Simulation summary

According to HSE06 (CP2K, on a learned potential's structure, auxiliary basis: admm-tz2p, mesh: 2, mesh basis: TZV2P), Si migration along the Si⁰-Si³⁺-O path at the Si(110)/SiO$_2$ interface (model A, entry 7, Si-Si bond length 2.34 Å, Si-O-Si bond angle 131°) has a net energy change on hopping of -0.140 eV.
At the HSE06 (VASP, on a learned potential's structure, mesh: 2, spin orbit: False) level, the O–Sn_Si–O hop of Si at Si(110)/SiO$_2$ (model D, site 18, Sn at the Si⁴⁺ position, θ(Si–O–Si) = 130°, 127°) shows a net energy change on hopping of 0.300 eV.